compound	case	method	remark	activation energy for permeation, from the gas phase to the top of the easiest path through the glass (median of 5 cells) [eV]	median diffusion barrier over 5 cells (highest point on the lowest-barrier path through the glass, relative to the lowest-energy site) [eV]
a-SiO$_{2}$ (normal density, bond-switching model)	one H2O molecule	r2SCAN on r2SCAN+rVV10 geometries	not checked against measurements; the glass is a bond-switching model; in some cells a lower path may be missing	0.27	0.68